Calculated properties

[PBEsol on r²SCAN+rVV10 geometries] a free-standing (001) film of 6 cation layers cut from polar orthorhombic (Pca21) ZrO2, polar axis c, 1×2 cell, with 2 × (OH⁻ added on the positive face and H⁺ added on the negative face), doped with 1 Mg for Zr and 1 O vacancy per 53 Å² cell, dopants in the outermost cation layer at the polarization's positive face (remark: the same calculation in r2SCAN+rVV10 missed its lab check; the doped film is only metastable; includes a lasting rearrangement of the host; the doped film is only metastable with the dopants in the middle; includes a rearrangement of a face with the dopants in the middle): ΔE_seg from the slab center, negative if favorable = -0.124 eV per Mg
[r²SCAN+rVV10] Ce-alloyed polar Pca2₁ ZrO₂ with Ce on 6.25% of cation sites, film orientation (001), biaxial strain +2%, one Zr₃₀Ce₂O₆₄ SQS, switching path: uniform, via tetragonal (remark: this method missed its lab check; the tetragonal structure is no minimum here, so the path may pass by others; real films switch at far lower fields): intrinsic switching field from the maximum slope of the energy path, forward = 7.7 MV/cm, intrinsic coercive field from the maximum slope of the switching path, backward = 7.8 MV/cm
[HISS] monoclinic HfO2 in P21/c, Ti on Hf's site next to interstitial N, net spin 1 μB at charge -2 and 0 μB at charge -3, in a metastable form at charge -2 (remark: one charge is never the lowest (negative U); the same atoms are lower as another defect): mass-weighted displacement ΔQ between charge states -2 and -3 = 5.55 amu^½ Å, max. atomic displacement, -2/-3 = 0.38 Å
[DFT-r2SCAN] Ge in Fd3̄m, Pt on Ge's site at the 90° Shockley partial, Burgers vector 1/6⟨112⟩, line along ⟨110⟩, glide plane (111), core structure: glide set, with the single-period reconstruction, one defect per 16.1 Å of line (remark: this method missed its lab check in Si; the clean core has a lower form, which was corrected for): Eb to the dislocation (Eb > 0 attractive), EF − E_VBM = 0.02 eV = 1.18 eV, Eb to the dislocation (Eb > 0 attractive), EF − E_VBM = 0.25 eV = 1.21 eV
[HISS] 4H-SiC, Mg_Si–Mg_Si complex, hexagonal and quasi-cubic Si sites, net spin 2 μB at charge 0 and 3 μB at charge -1, metastable configuration at charge 0 (remark: may be a broken-symmetry spin state; the spin is unsure; from an extrapolated curve; such barriers missed their lab check, and real ones can be far lower): classical barrier to hole trapping by the defect in charge state -1, from configuration-coordinate curves = 0.11 eV
[r²SCAN with semicore states] amorphous oxide with a metal composition of In:Ga:Zn = 3:2:1, Ga atom (bonded to 5 O at 1.87 to 1.99 Å), pristine structure from quench run 8 (remark: such values missed their lab check; a learned potential made the glass): ⁷¹Ga quadrupole coupling constant (C_Q) = -15.1 MHz
[DD-r²SCAN + one-dimensional multiphonon theory with HSE06 coupling] cassiterite (SnO₂), point defect Co_Sn, total magnetic moment 2 μB for q = +1 and 1 μB for q = 0 (remark: the spin is unsure; other routes probably dominate; such values missed their lab check badly, and real capture can be far faster): hole capture cross-section σp at 300 K via direct multiphonon emission, defect charge q = 0 before capture = 4.9e-18 cm²
[DD-RSH-CAM] GaAlSb₂ in P4̄m2, point defect Bi_Ga, ordered alloy: no-phonon line energy for electron trapping by the defect in charge state +1 = 0.65 eV, Franck-Condon shift dFC for capture of an electron by a center of charge +1 = 0.09 eV, peak emission energy Eem for electron capture at charge +1 (if radiative) = 0.56 eV, full width at half maximum of the emission band at 300 K for electron capture at charge +1 = 0.16 eV
[DFT-r2SCAN] HfSiO₄ in I4₁/amd, V_Hf–Ti_Hf complex, charge 0, atom: Ti with 7 O at 1.84 to 2.18 Å, part of the defect: Ti Bader charge q (ground state) = 2.38 e
[optB88-vdW//rev-vdW-DF2] CH₃CH(CH₃)CH₃ on the (101) face of Al/Cu-terminated θ-CuAl₂ (remark: the same calculation in rev-vdW-DF2 missed its lab check): ΔE_ads (negative for stable adsorption) = -0.42 eV, formation energy relative to CH₄(g) and H₂(g) = 1.48 eV
[r²SCAN+rVV10] clean (110) surface of GaSb, reaction Si2H6(g) → SiH3* + SiH3* (dissociative adsorption; SiH3 goes to the Sb atom and SiH3 to the Ga atom) at two bonded surface atoms (bare Ga and bare Sb), 1.58 nm² simulation cell: product-state bond length of the newly formed Si–Sb bond = 2.56 Å, product-state bond length of the newly formed Si–Ga bond = 2.40 Å
[DFT-r2SCAN] rock salt Al0.67Sc0.33N with Zn on 2.08% of the cation sites and Si on 2.08% of the cation sites, stress-free, one quasi-random Al30Sc16SiZnN48 cell (remark: not checked against measurements): a-axis lattice constant = 4.221 Å
[DD-PBE0 on HSE06 geometries] wurtzite AlN in P6₃mc, C_N–C_N complex, charge -1, spin 1/2, about Cs symmetry, nucleus: Al with 3 N at 1.90 to 1.91 Å and 1 C at 1.91 Å, 3.63 Å from the atom with the most spin, mean of 2 alike (remark: the isotropic part lacks core polarization): ²⁷Al Fermi contact coupling A_iso = -16.3 MHz, ²⁷Al dipolar hyperfine coupling b (A∥ = a_iso + 2b) = 0.66 MHz
[r²SCAN+rVV10] free-standing (111) slab of polar orthorhombic (Pca21) ZrO₂ with 6 cation layers, polar axis c, with 1 × (OH⁻ added on the positive face and H⁺ added on the negative face), doped with 2 N for O and 1 O vacancy per 46 Å² cell, dopants in the middle layers (remark: not checked against measurements; the doped film is only metastable): E_sol (NH₃ in, H₂O out) = 3.109 eV per N
[DFT-r2SCAN] TiN in Fm3̄m, ordered alloy with Cu on 1 of 8 Ti sites, neutral Ti₇CuN₈ supercell, space group R3m, uniaxial tension along [100], all other stress components relaxed (remark: the cell distorts with no load, and only one orientation of that was followed): true tensile stress σ at ε = 9.4% = 18.8 GPa, true tensile stress σ at ε = 10% = 17.6 GPa
[harmonic transition-state theory on r²SCAN+rVV10//rev-vdW-DF2] the reaction SiHCl3* → SiCl3* + H* on Si-terminated Mo3Si(110) precovered with 8.9 C per nm², 1.35 nm² cell (remark: the same calculation in rev-vdW-DF2 missed its lab check on clean surfaces' barriers; the surface itself rearranges; may include a further rebuilding of the surface; any barrier to entering the layer is left out): decadic logarithm of the reactive sticking coefficient at 300 °C in the absence of blocking by the layer = -5.0
[ωB97X-D3(BJ)] transition state for gas-phase ligand exchange between TaBr₅ and SiH(CH₃)₃ to give TaHBr₄ and SiBr(CH₃)₃, reaction path with spin multiplicity 1: Ta···Br separation in the bond undergoing cleavage = 2.64 Å, Mayer bond order of the scissile tantalum–bromine bond = 0.64, Si···H separation in the bond undergoing cleavage = 1.80 Å, Mayer bond order of the scissile silicon–hydrogen bond = 0.29, r_Ta–H (forming bond) = 1.80 Å, Mayer's bond order for the nascent tantalum-hydrogen bond = 0.59
[PBE0-D3(BJ) on r²SCAN+rVV10 geometries] silicon-rich amorphous SiN:H containing 13 at.% hydrogen (modeled as Si₅₂N₅₆H₁₆), one Ar atom, min.-energy site, 1 cell, d(center–nearest atom) = 2.47 Å in pristine glass, min. contact d(Ar···H) = 2.62 Å (remark: not checked against measurements; the glass is a bond-switching model): E_sol (vs. free gas, < 0 if bound) = -0.02 eV
[ωB97X-D3(BJ)] SiH₃N(CH₂)(CH₃) + OH abstraction channel of the gas-phase O + SiH₃N(CH₃)₂ reaction: C–H bond distance (reacting bond, first reactant) = 1.11 Å, Mayer bond order in reactant 1 of the C–H bond involved in the reaction = 0.96, q(C) at the reaction center of reactant 1 (Hirshfeld) = -0.06 e
[DD-RSH-CAM] FeSi-type RuSi in P213, interstitial Pt (remark: an unsure finite-size correction; a lower state may be missing; a charge may not be stable; this method missed its lab check on levels): no-phonon line energy for electron trapping by the defect in charge state 0 = 0.28 eV
[DFT-PBEsol] hydroxylated (0001) surface of α-Al₂O₃ at a bridging OH coverage of 15.3 nm⁻², band of the bend of OH bonded to two Al and Hf (mixed with the bend of OH bonded to two Al; the lower in wavenumber of 2 such; 2 modes per cell) at the reacting site before the step O-H* + (O)2HfCl2* → (O)3HfCl* + HCl (earlier: HfCl4 binds at O-H and loses Cl as HCl, then the grafted group loses Cl as HCl to another O-H), slab model with a cell area of 1.4 nm² (remark: such values missed their lab check in r2SCAN+rVV10): intensity-weighted band centre (harmonic) = 760 1/cm
[LAK on r²SCAN geometries] amorphous oxide with a metal composition of In:Ga:Zn = 5:1:3, O atom (bonded to 3 In and 1 Zn; 2.66 Å from the defect) at interstitial H (charge -1; as a hydroxyl; nearest metals Zn at 2.5 Å, Zn at 2.8 Å, In at 2.8 Å, In at 2.8 Å and Zn at 2.8 Å) (remark: such values missed their lab check; a learned potential made the glass; it may ionize in a larger cell; metals trap two of the electrons, and in HSE06 such forms are almost never as stable as charge +1; includes a lasting rearrangement of the glass): ¹⁷O quadrupolar coupling constant C_Q = 2.95 MHz
[DFT-PBEsol] Ru(0001) with a (2×2) O adlayer at quarter-monolayer coverage in hcp hollows, band of the Ru-C stretch of CH3 bonded to Ru (one mode per cell) at the reacting site after the step Pt(MeCp)Me3 → Pt(MeCp)Me2* + Me*, slab model with a cell area of 1.0 nm² (remark: not checked against measurements; the product may have lower forms): IIR per cell (E ⊥ surface) = 0.6 km/mol
[r²SCAN+rVV10] SiO₂(101) (α-cristobalite, 4.9 single silanols/nm²), band of the antisymmetric C-H stretch of CH3 bonded to N (the lower in wavenumber of 2 such; 6 modes per cell) at the reacting site after the step O-H* + HfCp(NMe2)3 → O-Hf(NMe2)3* + CpH, slab model with a cell area of 1.6 nm² (remark: the product may have lower forms): bond length averaged over the stretching bonds = 1.101 Å, interatomic force constant along the bond axis, from the Cartesian Hessian = 27.5 eV/Å²
[HSE06 on r²SCAN geometries] CdS in P6₃mc, hexagonal wurtzite, shear plane (0001), shear direction [21̄1̄0], cell otherwise free to deform (remark: the same calculation in r2SCAN missed its lab check): τ_ideal (est. at r2SCAN γ_peak) = 3.24 GPa
[DFT-r2SCAN] N diffusion along the coincidence interface of Cu(111) with Ru(0001), matched at 13:12 surface cells, rotated by 16.1°, Ru strained by -2.7% and -2.7% (remark: this method missed its lab check; an idealized interface; metastable, as the host can rebuild around the defect): ΔE_seg (reference: most stable solute site in bulk Cu, negative = segregation favored) = -1.71 eV
[r²SCAN+rVV10] parallel-plate capacitor of wurtzite-type AlN(0001) with both W(110) plates grounded, 8 cation planes thick, bcc W strained to fit the film, abrupt single-domain model, polarized from bottom to top, with one N vacancy in the outermost layer at the top interface, one per 42 Å², neutral cell, planes counted from the interface that the polarization points away from (remark: not checked against measurements): defect-induced band-edge shift in cation plane 7 (referenced to EF) = -0.27 eV, defect-induced band-edge shift in cation plane 8 (referenced to EF) = -0.31 eV
[PW6B95-D3(BJ)//ωB97X-D3(BJ)] initial complex of TaH₂F₃ with BH₃ on the gas-phase ligand-exchange pathway to TaH₃F₂ + BH₂F, multiplicity = 1 (remark: not checked against measurements): ΔH_298 with respect to the isolated reactants = -192.6 kJ mol⁻¹
[RPBE on r²SCAN+rVV10 geometries] MFM capacitor at 0 V (ferroelectric: Pca21 Hf₀.₅Zr₀.₅O₂ (001), both electrodes: Si-terminated CoSi₂ (001)), 8 cation planes thick, ordered alloy, fluorite-type CoSi2 strained to fit the film, abrupt single-domain model, polarization counted from cubic fluorite, with 1/2 H added for each outermost cation at its top interface, at the bottom electrode (remark: the same calculation in r2SCAN+rVV10 missed its lab check; the electrode is strained by up to 5.1%; includes any change in the interface's bonding): electron barrier with polarization pointing away from the electrode minus that with it pointing toward the electrode = -0.07 eV
[r²SCAN+rVV10//rev-vdW-DF2] CH₂C(C)CH₂* → CH₂CC* + CH₂* on Al-terminated NiAl(100) (remark: the same calculation in rev-vdW-DF2 missed its lab check): reaction barrier measured from the adsorbed reactant = 1.98 eV
[BEEF-vdW on rescaled rev-vdW-DF2 geometries] outward diffusion of F at the Si-terminated PtSi(011) surface, axes b < a < c, the most weakly bound atom of an adsorbed layer of 5.1 F atoms/nm² (4 per cell), with the others left on the surface, from its most stable site 2.37 to 4.73 Å deep to that up to 2.37 Å deep (remark: not checked against measurements): overall energy barrier without zero-point correction = 1.32 eV
[DFT-PBEsol] Mo in Im3̄m, solute Bi on the (110) surface, stepped (5 4 1̄) surface without reconstruction, 11.5 Å terraces, steps parallel to [11̄1], one first-layer Mo at the terrace center replaced by Bi for every 8.1 Å of step: z − z(unrelaxed terrace) = 0.69 Å, shortest Bi-Mo interatomic distance = 2.89 Å